Compound, Space group, Case, lab value, Functional, Result
intermetallic LiNi₂Al, I4/mmm, -, -, DFT (r2SCAN), density ρ 5.65 g/cm³; cohesive energy per atom 3.98 eV atom⁻¹; D(E_F) 0.56 per eV per atom
Sc3V2Ni15, R-3m, -, -, DFT (PBE), density ρ 7.67 g/cm³; E_compound − E_competing phases 12 meV atom⁻¹; cohesive energy per atom 5.07 eV atom⁻¹; D(E_F) 0.14 per eV per atom
Pd2Cu, Immm, -, -, DFT (r2SCAN), density ρ 11.00 g/cm³; E_compound − E_competing phases 24 meV atom⁻¹; cohesive energy per atom 4.09 eV atom⁻¹; D(E_F) 1.00 per eV per atom
Ge1 O5 Sr1 Ti1, Cc, -, -, DFT (r2SCAN), density ρ 4.68 g/cm³; E_compound − E_competing phases -19 meV atom⁻¹; cohesive energy per atom 5.93 eV atom⁻¹
Cl5 Cs2 N1 Tc1, I4mm, -, -, r²SCAN+rVV10, density ρ 3.61 g/cm³; E_compound − E_competing phases 138 meV atom⁻¹; cohesive energy per atom 3.66 eV atom⁻¹
BaBe(BF4)F3, R3m, -, -, DFT (r2SCAN), density ρ 3.50 g/cm³; E_compound − E_competing phases 93 meV atom⁻¹; cohesive energy per atom 5.36 eV atom⁻¹
RhTe6Br3, R-3c, -, -, r²SCAN+D4, density ρ 5.88 g/cm³; E_compound − E_competing phases -43 meV atom⁻¹
Cs2CdVF6, Fm-3m, -, -, r²SCAN+U, density ρ 5.39 g/cm³; E_compound − E_competing phases 46 meV atom⁻¹
magnesium tungsten technetium oxide (MgWTcO₆), P-42₁m, -, -, r²SCAN+U, density ρ 6.74 g/cm³; E_compound − E_competing phases 36 meV atom⁻¹
cesium silver scandium iodide (Cs₂AgScI₆), Fm-3m, -, -, r²SCAN+rVV10, density ρ 4.86 g/cm³; cohesive energy per atom 3.13 eV atom⁻¹
sodium manganese oxide (NaMnO₂), I4₁/a, -, "NaMnO2 (β, Pmmn): density = 4.2 g/cm³", DFT (PBE), density ρ 4.13 g/cm³; E_compound − E_competing phases 67 meV atom⁻¹; cohesive energy per atom 4.47 eV atom⁻¹
B1 S3 Tb1, Pna2₁, -, -, DFT (PBE), density ρ 4.53 g/cm³; E_compound − E_competing phases 38 meV atom⁻¹
Li2CePb3, P-3m1, -, -, DFT (PBE), density ρ 8.36 g/cm³; E_compound − E_competing phases 26 meV atom⁻¹; cohesive energy per atom 3.07 eV atom⁻¹; D(E_F) 0.94 per eV per atom
potassium telluride (KTe), P6₃/mmc, -, -, DFT (r2SCAN), density ρ 3.29 g/cm³; E_compound − E_competing phases -13 meV atom⁻¹; cohesive energy per atom 2.58 eV atom⁻¹
Co2 O6 Sb1 Tl1, R-3, NM calculation, -, r²SCAN+rVV10, density ρ 6.79 g/cm³; cohesive energy per atom 4.53 eV atom⁻¹
intermetallic LuPaIr₂, Pmmn, -, -, DFT (r2SCAN), density ρ 15.84 g/cm³; E_compound − E_competing phases 7 meV atom⁻¹; cohesive energy per atom 7.24 eV atom⁻¹; D(E_F) 0.64 per eV per atom
Fe2(NH3)2S3, C2, -, -, DFT (r2SCAN), density ρ 2.07 g/cm³; E_compound − E_competing phases 9 meV atom⁻¹; cohesive energy per atom 3.64 eV atom⁻¹
cesium potassium cadmium arsenide (Cs₂KCd₃As₃), P6₃/mcm, -, -, r²SCAN+rVV10, density ρ 4.86 g/cm³; E_compound − E_competing phases 54 meV atom⁻¹; cohesive energy per atom 2.25 eV atom⁻¹
manganese iron rhodium telluride (MnFeRh₂Te₂), P-4m2, -, -, DFT (r2SCAN), density ρ 8.23 g/cm³; cohesive energy per atom 4.20 eV atom⁻¹; D(E_F) 0.208 per eV per atom
C1 Sb2 Ta2, P-3m1, NM calculation, -, r²SCAN+rVV10, density ρ 10.74 g/cm³; cohesive energy per atom 6.34 eV atom⁻¹; D(E_F) 0.416 per eV per atom
cobalt rhodium gallium germanide (Co₂Rh₄GaGe), R-3m, -, -, DFT (PBE), density ρ 10.37 g/cm³; E_compound − E_competing phases 74 meV atom⁻¹; cohesive energy per atom 5.17 eV atom⁻¹; D(E_F) 0.78 per eV per atom
strontium chromium oxide (SrCr₂O₄), Cmcm, -, -, r²SCAN+U, density ρ 5.51 g/cm³
potassium lead chloride (KPbCl₃), Pnma, -, -, r²SCAN+rVV10, density ρ 4.19 g/cm³; E_compound − E_competing phases 13 meV atom⁻¹; cohesive energy per atom 3.39 eV atom⁻¹
sodium uranium fluoride (Na₂UF₈), I4/mmm, -, -, DFT (r2SCAN), density ρ 4.58 g/cm³; E_compound − E_competing phases -55 meV atom⁻¹; cohesive energy per atom 4.68 eV atom⁻¹